Simulation summary

Task: estimate the r2SCAN-D4/SMD//B3LYP-D4 with no outer waters result for the aqueous conversion of [Ba(HO2)(OH)(H2O)6] (distorted square antiprismatic, singlet, ligand bound by 1 OH, protonated at coordinated O) to [Ba(HO2)(OH)(H2O)4] (capped trigonal prismatic, singlet, ligand bound by 1 O and 1 OH, protonated at coordinated O) (balanced by liquid water; ligand, in any protonation state: peroxide) (remark: not checked against measurements).
Answer: standard Gibbs energy change at 25 °C 2.4 kJ mol⁻¹

Q: What does PBE0-D3(BJ)/SMD//B3LYP-D4 with no outer waters give for the aqueous conversion of [Fe(C2H8N2)3]³⁺ (octahedral, doublet, ligand bound by 6 amine N) to [Fe(C2H8N2)3]³⁺ (octahedral, sextet, ligand bound by 6 amine N) (ligand, in any protonation state: ethylenediamine) (remark: not checked against measurements)?
A: The standard Gibbs energy change at 25 °C is -5.4 kJ mol⁻¹.